Simulation summary

Within r2SCAN meta-GGA, CdSiN2 [I-42d] (at 15 GPa) is found to have a static dielectric constant ε_0 of 9.8.

Within DFT (PBEsol), AlAsO4 [F-43m] is found to have a static dielectric constant ε_0 of 4.2.

Sc4La3BiO12 (scandium lanthanum bismuth oxide) [P1] ((001) biaxial strain, ε = +2%) was studied in r2SCAN meta-GGA, where its static dielectric constant ε_0 equals 41.1.

Within DFT (PBEsol), CsGaGeBrCl5 [P1] (fixed RbGaGeBrCl5 cell) is found to have a static dielectric constant ε_0 of 13.3.